{"compound": "trigonal K2Na4PI3", "space_group": "P-3m1", "method": "diffusion Monte Carlo on cohesion (with LDA's fixed nodes, against r²SCAN)", "correction by diffusion Monte Carlo to the cohesive energy [eV per atom]": 0.07}
{"compound": "hexagonal MnIr3 intermetallic", "space_group": "P6_3/mmc", "system": "(10-12) slab", "method": "DFT (r2SCAN)", "surface energy [J/m²]": 2.61}
{"compound": "tetragonal Mo3Mn intermetallic", "space_group": "P4/mmm", "system": "(214) slab", "method": "DFT (r2SCAN)", "work function [eV]": 4.07}
{"compound": "In2SeS", "space_group": "P3m1", "method": "optB86b-vdW", "formation energy [eV per atom]": -0.40}
{"compound": "monoclinic BaIrTe3 (barium iridium telluride)", "space_group": "P2_1/c", "method": "DFT (r2SCAN)", "formation energy [eV per atom]": -0.90}
{"compound": "monoclinic NiTi2NbN5 (nickel titanium niobium nitride)", "space_group": "C2/m", "method": "DFT (r2SCAN)", "largest atomic moment [μB]": 1.19, "magnetisation [T]": 0.00, "size of the spin polarisation at Fermi level [%]": 0.00, "lead of parallel spins over the best other order [meV per magnetic atom]": -78}
{"compound": "triclinic YInHfTe5 (yttrium indium hafnium telluride)", "space_group": "P1", "method": "r²SCAN+rVV10", "formation energy [eV per atom]": -0.98}
{"compound": "Rb2Na2InTi4SbTe8", "space_group": "Cm", "method": "DFT (r2SCAN)", "volume [Å³ per atom]": 30.7}
{"compound": "rhombohedral BaSnRuO5 (barium tin ruthenium oxide)", "space_group": "R3m", "method": "DFT (r2SCAN)", "magnetic moment [μB per atom]": 0.04}
{"compound": "tetragonal NbCO4", "space_group": "P4_2/mnm", "method": "r²SCAN+rVV10", "formation energy [eV per atom]": -2.16}
{"compound": "orthorhombic MnCo3Ga12 intermetallic", "space_group": "Amm2", "method": "DFT (r2SCAN)", "largest atomic moment [μB]": 1.35, "magnetisation [T]": 0.09, "size of the spin polarisation at Fermi level [%]": 44, "lead of parallel spins over the best other order [meV per magnetic atom]": 27}
{"compound": "orthorhombic FeScO3 (iron scandium oxide)", "space_group": "Pnma", "method": "hybrid DFT (HSE06)", "calculated band gap [eV]": 3.56}
{"compound": "cubic Co4BeSi8 (cobalt beryllium silicide)", "space_group": "Pm-3m", "system": "double counting: fixed, bands: r2scan, kelvin: 600", "method": "r²SCAN+DMFT at 600 K with a fixed double counting, paramagnetic", "paramagnet's gap by DMFT [eV]": 0.0, "mass enhancement by DMFT": 1.08, "electronic heat capacity coefficient γ by DMFT, per formula unit [mJ/(mol K²)]": 5.1, "paramagnet's largest lasting local moment along one axis by DMFT [μB]": 0.05, "largest instantaneous local moment along one axis by DMFT [μB]": 1.25}
{"compound": "monoclinic Fe3GaO6 (iron gallium oxide)", "space_group": "C2/m", "method": "r²SCAN+U", "magnetic moment [μB per atom]": 0.00}
{"compound": "LiMnRuO4", "space_group": "P3121", "method": "r²SCAN+U", "volume [Å³ per atom]": 10.6}
{"compound": "ScMoFeRu3Ga2", "space_group": "Cmme", "system": "(112) surface", "method": "DFT-PBEsol", "surface energy [J/m²]": 2.36}
{"compound": "FeRu3", "space_group": "Pm-3m", "system": "(111) surface", "method": "DFT (r2SCAN)", "surface energy [J/m²]": 2.36}
{"compound": "CaGeO3 perovskite", "space_group": "Pnma", "method": "DD-r²SCANH with spin-orbit coupling", "calculated band gap [eV]": 5.01}
{"compound": "LaMnFeCrN4", "space_group": "P1", "system": "no spin", "method": "DFT (r2SCAN)", "formation energy [eV per atom]": -0.44}
{"compound": "triclinic La3YSc3AlO12", "space_group": "P1", "method": "DFT (r2SCAN)", "volume [Å³ per atom]": 12.5}
{"compound": "monoclinic ZnInGeN3", "space_group": "Cc", "method": "DFT (r2SCAN)", "volume [Å³ per atom]": 12.7}
{"compound": "tetragonal Sr5O4 (strontium oxide)", "space_group": "P4/nmm", "method": "DFT (r2SCAN)", "density [g/cm³]": 4.53, "energy above competing phases [meV/atom]": 43, "cohesive energy [eV/atom]": 4.86, "states at Fermi level [per eV per atom]": 0.09}
{"compound": "cubic GdBi3O6 (gadolinium bismuth oxide)", "space_group": "Ia-3", "method": "r²SCAN+rVV10", "remark": "the magnetic order is undecided", "magnetic moment [μB per atom]": 0.70}
{"compound": "(01-12)-oriented trigonal Sr2AgCdSnBi surface", "space_group": "P3m1", "method": "r²SCAN+rVV10", "remark": "perhaps lowered by a distortion", "surface energy [J/m²]": 0.77}